{"formula": "LaPt2In2", "sg": "No. 139", "xc": "DFT-r2SCAN", "modulus of the indium nuclear quadrupole coupling e²Qq/h [MHz]": 87.0, "highest NQR transition frequency for In [MHz]": 14.5}
{"formula": "Sr2U3S8", "sg": "No. 12", "xc": "r2SCAN+rVV10", "net magnetization [Bohr magnetons per atom]": 0.46}
{"formula": "FrNaSO4", "sg": "No. 11", "xc": "DFT-r2SCAN", "electron effective mass along b [m0]": 0.44, "effective mass of electrons at an angle of 24° to [101] [m0]": 0.45, "me* along [10−1] [m0]": 0.48}
{"formula": "Ag3ZnGa2", "sg": "No. 59", "xc": "DFT-r2SCAN", "nearest-neighbour Ag–Ga distance [Å]": 2.76, "nearest-neighbour Ag–Zn distance [Å]": 2.77}